Computed values

Task: estimate the DFT-HSE06 result for C on Si's site next to C on Si's site in β-Si3N4 (space group P63/m) (net spin 1 μB at charge -1 and 0 μB at charge -2, in a metastable form at charge -1) (remark: one charge is never the lowest (negative U); the carrier changes its orbital on the way; such barriers missed their lab check, and real ones can be far lower).
Answer: Marcus activation energy for hole capture by the defect in charge state -2 0.12 eV

Task: estimate the DFT-r2SCAN result for a defect pair of an interstitial fluorine atom and an aluminum-on-gallium substitution in IGZO (space group P2/m, monoclinic) (cation-ordered structure, total magnetic moment 2 μB for q = +1 and 1 μB for q = 0) (remark: the same atoms are lower as another defect; one charge would lose its carrier to a band; other motions may carry the capture; the carrier moves to other atoms on the way, and a lower barrier may exist; from an extrapolated curve; such barriers missed their lab check, and real ones can be far lower).
Answer: Marcus barrier for electron capture in charge state +1 1.64 eV

Task: estimate the DD-r2SCAN result for Hg on Ti's site in rutile TiO2 (space group P42/mnm) (net spin 1 μB at charge +1 and 0 μB at charge 0) (remark: one charge is never the lowest (negative U); depends on the cell's size; the host also self-traps holes; such barriers missed their lab check, and real ones can be far lower).
Answer: Marcus activation energy for hole capture by the defect in charge state 0 0.00 eV

Task: estimate the DD-r2SCAN result for Cl on C's site next to a vacancy of Si in 4H-SiC (space group P63mc) (on the hexagonal site of C and the quasi-cubic site of Si, net spin 2 μB at charge +1 and 1 μB at charge 0) (remark: the spin is unsure; such barriers missed their lab check, and real ones can be far lower).
Answer: Marcus barrier for electron capture in charge state +1 1.61 eV and Marcus activation energy for hole capture by the defect in charge state 0 1.23 eV

Task: estimate the HISS result for a technetium-on-titanium substitution in tetragonal strontium titanate (total spin moment of 0 μB in the +3 charge state and 1 μB in the +2 charge state) (remark: depends on the cell's size; may include a distortion of the host itself; such barriers missed their lab check, and real ones can be far lower).
Answer: Marcus barrier for electron capture in charge state +3 0.88 eV, classical barrier for hole capture at charge state +2 (configuration-coordinate diagram) 0.01 eV and Marcus activation energy for hole capture by the defect in charge state +2 0.01 eV

Task: estimate the DFT-HSE06 result for a selenium-on-oxygen substitution in c-indium oxide (total spin moment of 0 μB in the +2 charge state and 1 μB in the +1 charge state) (remark: one charge is never the lowest (negative U); the host also self-traps holes; from an extrapolated curve; such barriers missed their lab check, and real ones can be far lower).
Answer: Marcus activation energy for hole capture by the defect in charge state +1 0.02 eV

Q: What does DFT-HSE06 give for W on Hf's site next to interstitial H in HfZrO4 (space group Pc) (net spin 1 μB at charge +2 and 2 μB at charge +1, in a metastable form at charge +2) (remark: the pair isn't bound at some charges; the host also self-traps holes; such barriers missed their lab check, and real ones can be far lower)?
A: The Marcus activation energy for hole capture by the defect in charge state +1 is 1.34 eV.

Task: estimate the DFT-HSE06 result for Pd on Mg's site in MgO (space group Fm-3m) (net spin 2 μB at charge 0 and 1 μB at charge -1) (remark: such barriers missed their lab check, and real ones can be far lower).
Answer: Marcus barrier for electron capture in charge state 0 0.16 eV, classical barrier for hole capture at charge state -1 (configuration-coordinate diagram) 1.90 eV and Marcus activation energy for hole capture by the defect in charge state -1 1.54 eV

Task: estimate the DD-r2SCAN result for a vacancy of Hf next to interstitial H in monoclinic HfO2 (space group P21/c) (net spin 0 μB at charge -1 and 1 μB at charge -2, in a metastable form at charge -2) (remark: one charge is never the lowest (negative U); the carrier changes its orbital on the way; one vibration describes it poorly; the host also self-traps holes; from an extrapolated curve; such barriers missed their lab check, and real ones can be far lower).
Answer: Marcus activation energy for hole capture by the defect in charge state -2 0.15 eV

Task: estimate the DFT-r2SCAN result for Ge on La's site in hexagonal La2O3 (space group P-3m1) (net spin 1 μB at charge -2 and 0 μB at charge -3) (remark: one charge is never the lowest (negative U); it has rearranged away from the named sites; the host also self-traps holes; such barriers missed their lab check, and real ones can be far lower).
Answer: Marcus activation energy for hole capture by the defect in charge state -3 1.98 eV

Task: estimate the DD-r2SCAN result for Sn on Si's site next to interstitial H in alpha-quartz SiO2 (space group P3221) (net spin 0 μB at charge +1 and 1 μB at charge 0) (remark: other motions may carry the capture; one vibration describes it poorly; such barriers missed their lab check, and real ones can be far lower).
Answer: Marcus barrier for electron capture in charge state +1 0.58 eV

Q: What does DFT-r2SCAN give for a palladium-on-gallium substitution in gallium phosphide (total spin moment of 2 μB in the -1 charge state and 1 μB in the -2 charge state) (remark: the spin is unsure; such barriers missed their lab check, and real ones can be far lower)?
A: The Marcus barrier for electron capture in charge state -1 is 0.38 eV and the Marcus activation energy for hole capture by the defect in charge state -2 is 1.72 eV.

Q: What does DFT-HSE06 give for a niobium-on-indium substitution in indium phosphide (total spin moment of 0 μB in the +2 charge state and 1 μB in the +1 charge state) (remark: such barriers missed their lab check, and real ones can be far lower)?
A: The Marcus barrier for electron capture in charge state +2 is 1.30 eV, the classical barrier for hole capture at charge state +1 (configuration-coordinate diagram) is 0.01 eV and the Marcus activation energy for hole capture by the defect in charge state +1 is 0.01 eV.

Task: estimate the HISS result for a nitrogen-on-oxygen substitution in hafnium silicate (space group I41/amd, tetragonal) (spin state with total moment 2 μB for defect charge +3 and 1 μB for defect charge +2, metastable form of the defect at charge +2) (remark: one charge is never the lowest (negative U); the same atoms are lower as another defect; the spin is unsure; such barriers missed their lab check, and real ones can be far lower).
Answer: Marcus barrier for electron capture in charge state +3 2.03 eV, classical barrier for hole capture at charge state +2 (configuration-coordinate diagram) 0.03 eV and Marcus activation energy for hole capture by the defect in charge state +2 0.01 eV

Task: estimate the HISS result for a germanium-on-yttrium substitution in C-type yttrium oxide (Y site with O coordination number 6 and average bond distance 2.28 Å, supercell moment 0 μB for charge +1, 1 μB for charge 0) (remark: one charge is never the lowest (negative U); the carrier changes its orbital on the way; one vibration describes it poorly; from an extrapolated curve; such barriers missed their lab check, and real ones can be far lower).
Answer: Marcus barrier for electron capture in charge state +1 0.10 eV

Task: estimate the DFT-HSE06 result for a vanadium-on-aluminum substitution in aluminum arsenide (total spin moment of 2 μB in the 0 charge state and 3 μB in the -1 charge state) (remark: such barriers missed their lab check, and real ones can be far lower).
Answer: Marcus barrier for electron capture in charge state 0 0.06 eV

Task: estimate the HISS result for a lead-on-cadmium substitution in cadmium telluride (total spin moment of 0 μB in the +2 charge state and 1 μB in the +1 charge state) (remark: such barriers missed their lab check, and real ones can be far lower).
Answer: Marcus barrier for electron capture in charge state +2 1.42 eV, classical barrier for hole capture at charge state +1 (configuration-coordinate diagram) 0.01 eV and Marcus activation energy for hole capture by the defect in charge state +1 0.01 eV

Task: estimate the DFT-r2SCAN result for a palladium-on-zirconium substitution in monoclinic zirconia (spin state with total moment 1 μB for defect charge -1 and 0 μB for defect charge -2, metastable form of the defect at charge -1) (remark: the carrier changes its orbital on the way; such barriers missed their lab check, and real ones can be far lower).
Answer: Marcus barrier for electron capture in charge state -1 0.59 eV

Q: What does HISS give for a defect pair of a gallium vacancy and a calcium-on-gallium substitution in β-gallium oxide (Ga sites with 4 O ligands, mean bond length 1.84 Å, and 6 O ligands, mean bond length 2.00 Å, net spin moment 0 μB when the charge is -2 and 1 μB when it is -3, metastable geometry at charge -2) (remark: one charge is never the lowest (negative U); may be a broken-symmetry spin state; the pair isn't bound at some charges; an unsure charge correction; the carrier's state changes on the way, so the curve is extrapolated; such barriers missed their lab check, and real ones can be far lower)?
A: The Marcus barrier for electron capture in charge state -2 is 0.45 eV.

Q: What does DFT-r2SCAN give for Sb on Si's site next to a vacancy of Si in zinc-blende SiGe (space group F-43m) (an ordered alloy, net spin 0 μB at charge +1 and 1 μB at charge 0) (remark: the same atoms are lower as another defect; the spin is unsure; such barriers missed their lab check, and real ones can be far lower)?
A: The Marcus barrier for electron capture in charge state +1 is 2.29 eV and the Marcus activation energy for hole capture by the defect in charge state 0 is 0.02 eV.

Q: What does DD-r2SCAN give for a rhenium-on-molybdenum substitution in 2H-molybdenum disulfide (space group P63/mmc, hexagonal) (total spin moment of 0 μB in the +1 charge state and 1 μB in the 0 charge state) (remark: the carrier changes its orbital on the way; such barriers missed their lab check, and real ones can be far lower)?
A: The Marcus barrier for electron capture in charge state +1 is 0.06 eV, the classical barrier for hole capture at charge state 0 (configuration-coordinate diagram) is 0.51 eV and the Marcus activation energy for hole capture by the defect in charge state 0 is 0.85 eV.

Task: estimate the DFT-HSE06 result for a defect pair of an interstitial hydrogen atom and a sulfur-on-arsenic substitution in gallium arsenide (spin state with total moment 0 μB for defect charge +2 and 1 μB for defect charge +1, metastable form of the defect at charge +1) (remark: one charge is never the lowest (negative U); the pair isn't bound at some charges; such barriers missed their lab check, and real ones can be far lower).
Answer: Marcus barrier for electron capture in charge state +2 0.00 eV, classical barrier for hole capture at charge state +1 (configuration-coordinate diagram) 0.22 eV and Marcus activation energy for hole capture by the defect in charge state +1 0.22 eV

Q: What does DFT-r2SCAN give for a magnesium-on-boron substitution in hexagonal boron nitride (total spin moment of 1 μB in the 0 charge state and 0 μB in the -1 charge state) (remark: it has rearranged away from the named sites; such barriers missed their lab check, and real ones can be far lower)?
A: The Marcus activation energy for hole capture by the defect in charge state -1 is 0.45 eV.

Task: estimate the HISS result for a germanium vacancy in quartz-type germanium dioxide (spin state with total moment 0 μB for defect charge 0 and 1 μB for defect charge -1, metastable form of the defect at charge -1) (remark: one charge is never the lowest (negative U); from an extrapolated curve; such barriers missed their lab check, and real ones can be far lower).
Answer: Marcus barrier for electron capture in charge state 0 0.16 eV and Marcus activation energy for hole capture by the defect in charge state -1 2.07 eV